* RhCu7Al6 (P3m1, #156): r2SCAN shear elastic modulus 62 GPa, Young's modulus 161 GPa
* ScInS2 (R-3m, #166): r2SCAN+rVV10 shear elastic modulus 31 GPa, Young's modulus 79 GPa
* Zr11VO24 (P1, #1): r2SCAN+U shear elastic modulus 87 GPa, Young's modulus 229 GPa
* Hf4HgCd2TlN2 (C2/m, #12): LDA shear elastic modulus 66 GPa, Young's modulus 169 GPa
* CdP2O6N2H6 (P-3): r2SCAN+D4 shear elastic modulus 25 GPa, Young's modulus 65 GPa
* Sc12Co2IrInSi2 (Immm, #71): r2SCAN shear elastic modulus 53 GPa, Young's modulus 132 GPa
* Dy15AsO24 (P1): r2SCAN shear elastic modulus 61 GPa, Young's modulus 159 GPa
* PbCd2S3 (P-3m1): r2SCAN+rVV10 shear elastic modulus 33 GPa, Young's modulus 86 GPa
* Y3BiO6 (R-3, #148): r2SCAN shear elastic modulus 55 GPa, Young's modulus 141 GPa
* ScAlO3 perovskite: r2SCAN+rVV10 shear elastic modulus 134 GPa, Young's modulus 338 GPa; vs experimental value: shear modulus 140 GPa (perovskite, isotropic aggregate)
* Mg4N2Te (Fd-3m, #227): r2SCAN+rVV10 shear elastic modulus 39 GPa, Young's modulus 102 GPa
* Tl4UO5 (I4/m, #87): r2SCAN shear elastic modulus 20 GPa, Young's modulus 51 GPa
* ordered Cd0.5Zn0.5P2 (P41, #76): r2SCAN+rVV10 shear elastic modulus 37 GPa, Young's modulus 94 GPa
* Ca(BF4)2 (I-4m2, #119): r2SCAN shear elastic modulus 16 GPa, Young's modulus 42 GPa
* Nb16InPbSi6C8 (P-6m2, #187): r2SCAN shear elastic modulus 100 GPa, Young's modulus 257 GPa
* Ga2S3 (Cmc21, #36): r2SCAN+rVV10 shear elastic modulus 18 GPa, Young's modulus 44 GPa
* BaPd (Cmcm, #63): r2SCAN shear elastic modulus 15 GPa, Young's modulus 38 GPa
* ullmannite-type IrSbSe (P213, #198): r2SCAN+rVV10 shear elastic modulus 92 GPa, Young's modulus 229 GPa
* Zr2MoAl3 (P4/mmm, #123): r2SCAN shear elastic modulus 57 GPa, Young's modulus 147 GPa
* K3Mo4O12 (C2/m, #12): r2SCAN+U shear elastic modulus 16 GPa, Young's modulus 41 GPa
* Fe11Ti(PO4)8 (P1, #1): r2SCAN+U shear elastic modulus 43 GPa, Young's modulus 111 GPa
* BaHfBi (I4/mmm, #139): r2SCAN+rVV10 shear elastic modulus 15 GPa, Young's modulus 37 GPa
* Ag2HgSnS4 (I-4, #82): r2SCAN+rVV10 shear elastic modulus 11 GPa, Young's modulus 32 GPa
* CdBe3Te4 (I-42m, #121): r2SCAN shear elastic modulus 31 GPa, Young's modulus 78 GPa
* Sr3Ca3CuNi4O15 (P1, #1): r2SCAN shear elastic modulus 46 GPa, Young's modulus 118 GPa
* Ta16S31 (R3m): r2SCAN shear elastic modulus 22 GPa, Young's modulus 56 GPa
* CdAlBS4 (I-4, #82): r2SCAN+rVV10 shear elastic modulus 33 GPa, Young's modulus 83 GPa
* ordered Cs0.5Li0.5Ni6SbO9 (Cm, #8): r2SCAN+U shear elastic modulus 31 GPa, Young's modulus 85 GPa
* CoGa5O9 (P-1): r2SCAN shear elastic modulus 85 GPa, Young's modulus 220 GPa
* Zr30In4BCBi18 (P31m): r2SCAN shear elastic modulus 53 GPa, Young's modulus 135 GPa
* ReN (Pm-3m, #221): r2SCAN shear elastic modulus 201 GPa, Young's modulus 516 GPa
* Pt2GaSi (Pmn21): r2SCAN shear elastic modulus 69 GPa, Young's modulus 184 GPa